First-principles data

1. Ta7BiP (space group No. 47): r2SCAN+rVV10 net spin moment 0.00 μB per atom
2. α-AlPO4: DFT-r2SCAN net spin moment 0.00 μB per atom
3. Mn2Zr5O12 (space group P-1): r2SCAN+U net spin moment 0.00 μB per atom
4. NdHfAl2 (space group No. 194): DFT-r2SCAN (remark: 4f moments left out; the magnetic order is undecided) net spin moment 0.08 μB per atom
5. SrCuScF6 (space group P-31c): DFT-r2SCAN net spin moment 0.00 μB per atom
6. BiMoS3 (space group No. 147): r2SCAN+rVV10 net spin moment 0.00 μB per atom
7. Ra2LaMoO6 (space group C2/m): DFT-HSE06 net spin moment 0.00 μB per atom
8. AlTiN (space group No. 194): DFT-r2SCAN (remark: the magnetic order is undecided) net spin moment 0.13 μB per atom
9. CrOF (space group No. 31): r2SCAN+U net spin moment 0.00 μB per atom
10. BaSnSb2S6 (space group No. 15): r2SCAN+rVV10 net spin moment 0.00 μB per atom
11. Co9Si4B2 (space group No. 121): DFT-r2SCAN net spin moment 0.42 μB per atom
12. GdAsO3 (space group No. 8): DFT-r2SCAN (remark: the magnetic order is undecided) net spin moment 0.47 μB per atom